Calculated properties

Calculations on a C atom (in C3H9Si; bonded to 3 H and Si; one of 3 alike) of reacted SiMe3Cl (split into C3H9Si (on O) and Cl (on Al)) on hydroxylated α-Al₂O₃(0001) substrate with 5.1 × 10¹⁴ terminal and 5.1 × 10¹⁴ bridging OH groups per cm² (coverage 0.73 × 10¹⁴ cm⁻²) with HSE06 ΔSCF on r²SCAN+rVV10 geometries (remark: not checked against measurements; other products may be lower) yield a C 1s core-level shift with respect to C bound to 3 H and Si in gaseous trimethylchlorosilane of 0.36 eV. With PBEsol ΔSCF on r²SCAN+rVV10 geometries, we obtain for a C atom (in C9H21O3Ti; bonded to 3 H and C; one of 6 alike) of the adsorbed product of the step O-H* + Ti(OiPr)4 → O-Ti(OiPr)3* + iPrOH on hydroxylated anatase TiO₂(001) at a terminal OH coverage of 4.7 nm⁻² (coverage 0.78 × 10¹⁴ cm⁻²) (remark: not checked against measurements; the real surface's full reconstruction is left out; the product may have lower forms) a core-level C 1s binding-energy shift (relative to C bonded to 3 H and C in gaseous Ti(OiPr)4) of -0.42 eV. Calculations on a C atom (bonded to H and 2 C, and to Pt of the surface) of intact adsorbed hexafluoroacetylacetone (enol) on bare Pt(111) slab (coverage 0.94 × 10¹⁴ cm⁻²) with PBEsol ΔSCF on r²SCAN+rVV10 geometries (remark: not checked against measurements) yield a core-level C 1s binding-energy shift (relative to C bonded to H and 2 C in gaseous Hhfac, after adding the adsorbate-free surface's work function) of -1.59 eV. With RPBE ΔSCF on r²SCAN+rVV10 geometries, we obtain for a C atom (bonded to 2 H, C and Si) of intact adsorbed Si(nPr)(OMe)3 on Ru(0001) with one hcp-bound O atom per four top-layer Ru atoms (2×2 periodicity) (coverage 0.57 × 10¹⁴ cm⁻²) (remark: not checked against measurements) a core-level C 1s binding-energy shift (relative to C bonded to 2 H, C and Si in gaseous Si(nPr)(OMe)3, after adding the adsorbate-free surface's work function) of -0.20 eV. Calculations on a C atom (in C13H17HfO; bonded to 3 H and O) of reacted Hf(MeCp)2Me(OMe) (split into C13H17ClHfO (with Cl from the slab, with no bond to the surface) and CH3 (on Si)) on Cl-covered Si(100)-p(2×1) with all dimers doubly occupied (one Cl per dimer Si) (coverage 0.42 × 10¹⁴ cm⁻²) with r²SCAN ΔSCF on r²SCAN+rVV10 geometries (remark: not checked against measurements; other products may be lower) yield a core-level C 1s binding-energy shift (relative to C bonded to 3 H and O in gaseous Hf(MeCp)2Me(OMe)) of -0.48 eV, an initial-state part of the C 1s shift (relative to C bonded to 3 H and O in gaseous Hf(MeCp)2Me(OMe)) of 0.23 eV and a final-state (screening) part of the C 1s shift (relative to C bonded to 3 H and O in gaseous Hf(MeCp)2Me(OMe)) of -0.71 eV. Calculations on a C atom (in a molecule with no bond to the surface; bonded to 2 H and 2 C) of intact adsorbed (3-aminopropyl)triethoxysilane on α-cristobalite SiO₂(101) surface with 2.4 OSi(CH3)3 and 2.4 OH groups per nm² (coverage 0.61 × 10¹⁴ cm⁻²) with r²SCAN ΔSCF on r²SCAN+rVV10 geometries (remark: not checked against measurements; one of several forms of this termination) yield a core-level C 1s binding-energy shift (relative to C bonded to 2 H and 2 C in gaseous APTES) of -0.48 eV, an initial-state part of the C 1s shift (relative to C bonded to 2 H and 2 C in gaseous APTES) of 0.34 eV and a final-state (screening) part of the C 1s shift (relative to C bonded to 2 H and 2 C in gaseous APTES) of -0.82 eV. Calculations on a C atom (bonded to 2 H, N and C; C-N 1.48 Å, C-C 1.52 Å) of intact adsorbed Hf(NEtMe)4 on HfO₂(1̄11) (monoclinic, fluorinated, F coverage 18.3 nm⁻²) (coverage 0.76 × 10¹⁴ cm⁻²) with HSE06 ΔSCF on r²SCAN+rVV10 geometries (remark: not checked against measurements; the surface is metastable, as it has a lower form; a bond of the surface opens) yield a C 1s XPS peak shift in binding energy, referenced to C with bonds to 2 H, N and C in Hf(NEtMe)4 vapour of 1.66 eV. With PBEsol ΔSCF on r²SCAN+rVV10 geometries, we obtain for a C atom (bonded to 3 H and C; one of 2 alike) of intact adsorbed acetylacetone (enol) on clean (111) facet of bixbyite-structured In₂O₃ (coverage 0.56 × 10¹⁴ cm⁻²) (remark: not checked against measurements; at best metastable, as a reacted form is lower) a C 1s core-level shift relative to C bonded to 3 H and C in gas-phase Hacac, averaged over 2 such atoms of -1.35 eV. Calculations on a C atom (in C2H5Al; bonded to 3 H and C) of the adsorbed product of the step O-H* + O-AlEt2* → (O)2AlEt* + C2H6 (earlier: AlEt3 monomer binds at O-H and loses Et as C2H6) on hydroxylated hexagonal La₂O₃(0001) (10.0 OH/nm²) (coverage 0.83 × 10¹⁴ cm⁻²) with r²SCAN ΔSCF on r²SCAN+rVV10 geometries (remark: not checked against measurements; one of several forms of this termination; the surface is metastable, as it has a lower form; the product may have lower forms; a little less sure, as it converged slowly) yield a C 1s binding energy shift relative to C bonded to 3 H and C in gas-phase AlEt3 of -1.73 eV and a core-hole screening (final-state) term of the C 1s shift relative to C bonded to 3 H and C in gaseous triethylaluminium of -0.92 eV. With r²SCAN ΔSCF on HSE06 geometries, we obtain for a C atom (bonded to 2 H at 1.09 to 1.10 Å and 2 Si at 1.91 to 1.97 Å; bonded to the added H; 1.3 Å into the amorphous SiO2 from the interface at the Si face (0001) of 4H-SiC) at interstitial H (charge -1; 1.5 Å into the amorphous SiO2 from the interface at the Si face (0001) of 4H-SiC) in a stack of nitrogen-containing SiO₂ on the ±(0001) surfaces of 4H-SiC (remark: atoms' shifts narrowly missed their lab check; one small model of the interface; includes a wider rearrangement of the stack; atoms move off their sites; includes this model's interface dipole) a C 1s XPS chemical shift from the mean binding energy in the defect-free 4H-SiC interior of -0.17 eV. Calculations on a C atom (in C2H5N; bonded to 3 H and N) of reacted Ta(NMe2)5 (split into C8H24N4Ta (on Al and Ru), C2H5N (on Al and Ru) and H (on Ru)) on bare RuAl(110) surface (coverage 1.00 × 10¹⁴ cm⁻²) with PBEsol ΔSCF on r²SCAN+rVV10 geometries (remark: not checked against measurements; other products may be lower) yield a C 1s XPS chemical shift vs. C bonded to 3 H and N in gas-phase Ta[N(CH3)2]5 (adsorbate-free surface work function added) of -0.13 eV. With RPBE ΔSCF on r²SCAN+rVV10 geometries, we obtain for a C atom (in C13H17HfO; bonded to 3 H and C; 3.0 Å above the adsorbate-free surface's top heavy atom) of reacted Hf(MeCp)2Me(OMe) (split into C13H17HfO (on Mo and O) and CH3 (on Mo)) on p(2×1)-O/Mo(110) (0.5 ML, threefold hollow) (coverage 0.55 × 10¹⁴ cm⁻²) (remark: not checked against measurements; other products may be lower) a core-level C 1s binding-energy shift (relative to C bonded to 3 H and C in gaseous Hf(MeCp)2Me(OMe), after adding the adsorbate-free surface's work function) of -0.37 eV. With r²SCAN ΔSCF, we obtain for C on O's site next to Sr on Zr's site in monoclinic ZrO2 (P21/c) (charge 0, on the O site with 3 Zr at 2.05 to 2.16 Å, atom: C with 2 O at 1.46 to 1.57 Å, 3 Zr at 2.18 to 2.45 Å and 1 Sr at 2.76 Å, part of the defect) (remark: such values missed their lab check; less sure, as charge may have moved towards the hole) a ΔEB(C 1s) relative to C_i (q = +4) of -6.44 eV and a final-state contribution to the C 1s core-level shift relative to interstitial C in charge state +4 of -1.02 eV. With PBEsol ΔSCF on r²SCAN+rVV10 geometries, we obtain for a C atom (in C3H7O; bonded to H, O and 2 C) of reacted iPrOH (split into C3H7O (on Ta) and H (on Ta)) on bare Ta(110) slab (coverage 0.81 × 10¹⁴ cm⁻²) (remark: not checked against measurements; other products may be lower) a core-level C 1s binding-energy shift (relative to C bonded to H, O and 2 C in gaseous iPrOH, after adding the adsorbate-free surface's work function) of -1.04 eV. Calculations on a C atom (bonded to 3 H and C; one of 4 alike) of intact adsorbed Si(OEt)4 on bare TiN(100) surface (coverage 0.86 × 10¹⁴ cm⁻²) with r²SCAN ΔSCF on r²SCAN+rVV10 geometries (remark: not checked against measurements; the hole is probably overscreened in this small cell) yield a core-level C 1s binding-energy shift (relative to C bonded to 3 H and C in gaseous Si(OEt)4, after adding the adsorbate-free surface's work function) of -1.48 eV and a final-state (screening) part of the C 1s shift (relative to C bonded to 3 H and C in gaseous Si(OEt)4, after adding the adsorbate-free surface's work function) of -1.92 eV. Calculations on a C atom (in CH3; bonded to 3 H, and to Si of the surface; one of 2 alike) of reacted InMe3 (split into CH3In (on N) and 2 × CH3 (on Si)) on bare (101̄0) face of beta-Si₃N₄ (coverage 0.76 × 10¹⁴ cm⁻²) with r²SCAN ΔSCF on r²SCAN+rVV10 geometries (remark: not checked against measurements; other products may be lower) yield a C 1s core-level shift (CLS) referenced to C with 3 H and one In as bonded neighbors in the free TMIn molecule of 0.99 eV, an initial-state contribution to the C 1s core-level binding-energy shift relative to C bonded to 3 H and In in gaseous InMe3 of 1.57 eV and a final-state (screening) part of the C 1s shift relative to C bonded to 3 H and In in gaseous InMe3 of -0.58 eV.